Simulation summary

HSE06 with spin-orbit coupling where it matters, at 300 K predicts that Cu2ZnSiTe2S2 (C2) (carriers: holes) has a density of states effective mass of holes calculated with the HSE06 hybrid functional of 0.81 m₀. HSE06 with spin-orbit coupling where it matters, at 300 K gives AgAl3As2Te2 (P-4m2, tetragonal) a density of states effective mass of holes calculated with the HSE06 hybrid functional of 1.15 m₀. HSE06 with spin-orbit coupling where it matters, at 300 K gives ordered Mg0.6Hg0.4S (I-4m2, tetragonal) a density of states effective mass of holes calculated with the HSE06 hybrid functional of 2.77 m₀. HSE06 with spin-orbit coupling where it matters, at 300 K predicts that ordered Ge0.0625Si0.9375 (P1, triclinic) has a density of states effective mass of holes calculated with the HSE06 hybrid functional of 0.76 m₀.